Calculated properties

Q: What does r2SCAN+rVV10 give for the etch step (*O)2Si(CH3)2 + HCl(g) → (*O)2SiCl(CH3) + CH4(g) (HCl replacing CH3) on amorphous SiO2 with 4.1 Si-CH3 per nm² (at the Si that starts bonded to O at 1.64, O at 1.65, C at 1.84 and C at 1.85 Å, whose 1.84 Å bond breaks, 1.45 nm² cell) (remark: one patch of a glass that a learned potential made; one site of one small amorphous model)?
A: The energy of the highest occupied state of the initial slab, referenced to vacuum is -7.25 eV, the vacuum-aligned LUMO level of the starting slab is -1.11 eV and the change in surface-normal dipole per cell at the TS vs. the pre-reaction surface (outward positive) is -0.70 e Å.

Q: What does r2SCAN+rVV10 give for the etch step F2(g) → F (on the site's neighbour H) + F (on the site's own Si), with the surface's Si-H parted, which frees HF (the first reaction of F2 near the Si-Si back bond of (*Si)(*SiH)2SiH) on Si(110) surface with each topmost Si atom bonded to one H atom (1.25 nm² cell) (remark: its k-points omit Γ, so the gap may be too wide)?
A: The energy of the highest occupied state of the initial slab, referenced to vacuum is -5.31 eV and the vacuum-aligned LUMO level of the starting slab is -3.23 eV.